the gas-phase dissociative electron attachment e⁻ + CoCp(thf) → Co(thf) + Cp⁻, thf: tetrahydrofuran by r2SCAN-D4//ωB97X-D3(BJ) (remark: not checked against measurements) => thermochemical threshold at 0 K 1.76 eV
gas-phase ion-pair formation e⁻ + Mg(OH)(acac) → Mg(OH)⁺ + acac⁻ + e⁻, acac: acetylacetonato by PBE0-D3(BJ)//ωB97X-D3(BJ) (remark: not checked against measurements) => thermochemical threshold at 0 K 9.86 eV
gas-phase dissociative ionization e⁻ + Fe(iPr-amd)2 → Fe(iPr-amd) + iPr-amd⁺ (rearranged) + 2 e⁻, iPr-amd: N,N'-diisopropylacetamidinato by ωB97M-V//ωB97X-D3(BJ) (remark: not checked against measurements; a ground state's spin is unsure) => thermochemical threshold at 0 K 9.96 eV
gas-phase dissociative electron attachment e⁻ + InH(NMe3) → In(NMe3)⁻ (as loosely held pieces) + H by CCSD(T)//ωB97X-D3(BJ) (remark: not checked against measurements) => thermochemical threshold at 0 K 2.59 eV
gas-phase dissociative ionization e⁻ + VCp(OH) → VCp + OH⁺ + 2 e⁻ by B2GP-PLYP-D3(BJ)//ωB97X-D3(BJ) (remark: not checked against measurements) => thermochemical threshold at 0 K 18.37 eV
gas-phase ion-pair formation e⁻ + InMe2(NEtMe) → InMe2⁻ + NEtMe⁺ (rearranged) + e⁻ by CCSD(T)//ωB97X-D3(BJ) (remark: not checked against measurements) => thermochemical threshold at 0 K 6.69 eV
gas-phase dissociative electron attachment e⁻ + SbCl3(NHMe2) → SbCl2(NHMe2)⁻ + Cl by PBE0-D3(BJ)//ωB97X-D3(BJ) (remark: not checked against measurements) => thermochemical threshold at 0 K 1.70 eV
gas-phase dissociative ionization e⁻ + WCl5(NEt2) → WCl5 + NEt2⁺ (rearranged) + 2 e⁻ by ωB97M-V//ωB97X-D3(BJ) (remark: not checked against measurements) => thermochemical threshold at 0 K 7.01 eV
the gas-phase ion-pair formation e⁻ + Si(NMe2)3(OEt) → Si(NMe2)2(OEt)⁻ + NMe2⁺ (rearranged) + e⁻ by PBE0-D3(BJ)//ωB97X-D3(BJ) (remark: not checked against measurements) => thermochemical threshold at 0 K 8.92 eV
gas-phase dissociative ionization e⁻ + Nb(SiMe3)Cl4 → Nb(SiMe3)Cl3⁺ + Cl + 2 e⁻ by PBE0-D3(BJ)//ωB97X-D3(BJ) (remark: not checked against measurements; a ground state's spin is unsure) => thermochemical threshold at 0 K 10.48 eV
gas-phase dissociative electron attachment e⁻ + AlCl2(Me-amd) → AlCl(Me-amd)⁻ + Cl, Me-amd: N,N'-dimethylacetamidinato by CCSD(T)//ωB97X-D3(BJ) (remark: not checked against measurements) => thermochemical threshold at 0 K 4.44 eV
gas-phase dissociative ionization e⁻ + Sn(hmds)(OH) → Sn(OH)⁺ + hmds + 2 e⁻, hmds: bis(trimethylsilyl)amido by r2SCAN-D4//ωB97X-D3(BJ) (remark: not checked against measurements) => thermochemical threshold at 0 K 10.12 eV
gas-phase dissociative ionization e⁻ + SbMe2(OiPr) → SbMe2 + OiPr⁺ (rearranged) + 2 e⁻ by PBE0-D3(BJ)//ωB97X-D3(BJ) (remark: not checked against measurements) => thermochemical threshold at 0 K 8.52 eV
the gas-phase dissociative electron attachment e⁻ + Zr(NHtBu)(OMe)3 → Zr(OMe)3⁻ + NHtBu by ωB97M-V//ωB97X-D3(BJ) (remark: not checked against measurements) => thermochemical threshold at 0 K 3.76 eV
gas-phase dissociative ionization e⁻ + Zr(SiMe3)(OMe)3 → Zr(OMe)3 + SiMe3⁺ + 2 e⁻ by ωB97M-V//ωB97X-D3(BJ) (remark: not checked against measurements) => thermochemical threshold at 0 K 8.62 eV
gas-phase dissociative ionization e⁻ + Co(EtCp)(OH) → Co(OH) + EtCp⁺ + 2 e⁻ by ωB97M-V//ωB97X-D3(BJ) (remark: not checked against measurements; spin-contaminated; a ground state's spin is unsure) => thermochemical threshold at 0 K 11.35 eV